According to ωB97X-D3(BJ), the gas-phase formation of VOCl2I and HCl from VOCl3 and HI by protonolysis has an activation entropy at 298 K and 1 bar (from separated reactants, singlet path) of -136.3 J/(mol K) and a zero-point contribution to the activation enthalpy (from separated reactants, singlet path) of -2.1 kJ/mol.
At the ωB97X-D3(BJ) level, the gas-phase formation of SiF3OCH(CH3)2 and HF from SiF4 and CH3CH(CH3)OH by protonolysis shows an activation entropy at 298 K and 1 bar (from separated reactants, singlet path) of -165.0 J/(mol K) and a zero-point contribution to the activation enthalpy (from separated reactants, singlet path) of -4.0 kJ/mol.
At the ωB97X-D3(BJ) level, the metathesis reaction Sn(C2H5)2(CH3)2 + Zn(C2H5)2 → Sn(C2H5)3(CH3) + Zn(C2H5)(CH3) in the gas phase shows an activation entropy at 298 K and 1 bar (from separated reactants, singlet path) of -222.6 J/(mol K) and a zero-point contribution to the activation enthalpy (from separated reactants, singlet path) of 4.3 kJ/mol.
According to ωB97X-D3(BJ), the CoCl + SiCl4 abstraction channel of the gas-phase CoCl2 + SiCl3 reaction has an activation entropy at 298 K and 1 bar (from separated reactants, triplet path) of -166.1 J/(mol K) and a zero-point contribution to the activation enthalpy (from separated reactants, triplet path) of 3.7 kJ/mol.
According to ωB97X-D3(BJ), the gas-phase addition WOF4 + SiCl(CH3)3 → W(Si(CH3)3(O))ClF4 has an activation entropy at 298 K and 1 bar (from separated reactants, singlet path) of -179.7 J/(mol K) and a zero-point contribution to the activation enthalpy (from separated reactants, singlet path) of 3.6 kJ/mol.
At the ωB97X-D3(BJ) level, the gas-phase protolysis Mo((CH3)3CN)2(N(CH3)2)2 + H2O2 → Mo((CH3)3CN)2(N(CH3)2)(OOH) + HN(CH3)2 shows an activation entropy at 298 K and 1 bar (from separated reactants, singlet path) of -213.1 J/(mol K) and a zero-point contribution to the activation enthalpy (from separated reactants, singlet path) of 3.6 kJ/mol.
According to ωB97X-D3(BJ), the metathesis reaction CoCl2 + SiH2Cl2 → CoHCl + SiHCl3 in the gas phase has an activation entropy at 298 K and 1 bar (from separated reactants, quartet path) of -154.2 J/(mol K) and a zero-point contribution to the activation enthalpy (from separated reactants, quartet path) of 2.5 kJ/mol.
At the ωB97X-D3(BJ) level, the gas-phase ligand exchange Ti(N(CH3)2)2Cl2 + Si2H6 → TiH(N(CH3)2)2Cl + SiH3SiH2Cl shows an activation entropy at 298 K and 1 bar (from separated reactants, singlet path) of -175.9 J/(mol K) and a zero-point contribution to the activation enthalpy (from separated reactants, singlet path) of 4.9 kJ/mol.
At the ωB97X-D3(BJ) level, the gas-phase formation of Hf(CH3CH2O)(CH3O)3 and CH3OH from Hf(CH3O)4 and CH3CH2OH by protonolysis shows an activation entropy at 298 K and 1 bar (from separated reactants, singlet path) of -175.0 J/(mol K) and a zero-point contribution to the activation enthalpy (from separated reactants, singlet path) of -3.3 kJ/mol.
According to ωB97X-D3(BJ), the gas-phase abstraction Ru(CH2CHCH2)2(cod) + H → Ru(cyclo[CH2CH2CHCHCH2CHCHCH])(CH2CHCH2)2 + H2 (cod: 1,5-cyclooctadiene) has an activation entropy at 298 K and 1 bar (from separated reactants, doublet path) of -90.2 J/(mol K) and a zero-point contribution to the activation enthalpy (from separated reactants, doublet path) of -6.8 kJ/mol.
At the ωB97X-D3(BJ) level, the metathesis reaction TaH3(CH3O)2 + SiH4 → TaH4(CH3O) + SiH3OCH3 in the gas phase shows an activation entropy at 298 K and 1 bar (from separated reactants, singlet path) of -159.5 J/(mol K) and a zero-point contribution to the activation enthalpy (from separated reactants, singlet path) of 11.7 kJ/mol.
According to ωB97X-D3(BJ), the metathesis reaction Rh(CH2CHCH2)3 + Zn(C2H5)2 → Rh(CH2CHCH2)2(C2H5) + Zn(CH2CHCH2)(C2H5) in the gas phase has an activation entropy at 298 K and 1 bar (from separated reactants, singlet path) of -204.4 J/(mol K) and a zero-point contribution to the activation enthalpy (from separated reactants, singlet path) of 6.2 kJ/mol.